Simulation summary

Crystal	Space group	Case	Method	Remark	Result	experiment
UN2	Fm-3m	-	r2SCAN	-	crystal density 12.12 g/cm^3; cohesive energy 6.57 eV per atom	density 11.73 g/cm³ (cubic, theoretical density)
Cs₃NbTeS₃	Pm, no. 6	-	r²SCAN+rVV10	-	net magnetic moment μ 0.00 μB per atom	-
K₅GdO₄	Pmmn, no. 59	-	r²SCAN+rVV10	-	crystal density 3.15 g/cm^3; decomposition energy (negative if stable) 37 meV/atom; cohesive energy 3.91 eV per atom	-
CsPtCu₅P₂	P4/mmm, no. 123	-	PBEsol	-	net magnetic moment μ 0.00 μB per atom	-
LaC₆N₉	Cmcm, no. 63	(010) face	r2SCAN	-	surface energy γ 0.08 J/m2	-
LiHoS₂	R3̄m, no. 166	(0001) face	r2SCAN	4f levels left out	VBM depth below vacuum 4.91 eV	-
HgZn15	P-6m2	-	r²SCAN+rVV10	-	volume per atom 14.8 Å3/atom	-
Ta3MoS8	Ama2	-	r²SCAN+rVV10	the magnetic order is undecided	net magnetic moment μ 0.00 μB per atom	-
Ti3Ru3PtAu	P2/m	-	r2SCAN	-	volume per atom 15.0 Å3/atom	-
PbGe5O12	P-31m	-	r2SCAN	-	incompressibility 218 GPa	-
Rb₂Ba₂Ni₃O₉	P6̄m2, no. 187	-	r²SCAN+U	-	volume per atom 17.8 Å3/atom	-
Sc₂Si₃	Cmcm, no. 63	-	r2SCAN	-	volume per atom 17.3 Å3/atom	-
NbZnGaAl	I-4m2	(213) surface	r2SCAN	-	surface energy γ 1.87 J/m2	-
BeSiAs₂	P4̄m2, no. 115	-	HSE06	-	net magnetic moment μ 0.00 μB per atom	-
CuAu-ordered InGaSb2	P-4m2	-	r²SCAN+rVV10	-	volume per atom 31.5 Å3/atom	-
Mo₇Tc₂Pb	P4/nmm, no. 129	-	PBEsol	-	net magnetic moment μ 0.00 μB per atom	-